DFT results

Within r²SCAN, an In atom (with a share of the trapped electrons; neighbours O at 2.13, 2.19, 2.23, 2.30 and 2.47 Å; nearest metal Zn at 2.66 Å; 2.08 Å from the defect) at an O vacancy (charge 0; the missing O was bonded to 2 In, 1 Ga and 1 Zn; nearest metals Zn at 1.7 Å, In at 2.1 Å, In at 2.1 Å, Ga at 2.5 Å and In at 3.3 Å) in amorphous In-Ga-Zn oxide (In:Ga:Zn = 1:2:1) (remark: not checked against measurements; a learned potential made the glass; with the core hole its sign may differ) is found to have an initial-state In 1s binding-energy shift (relative to its element's mean in the defect-free film) of -0.13 eV and an initial-state In 1s binding-energy shift (relative to the same atom without the defect) of 0.15 eV.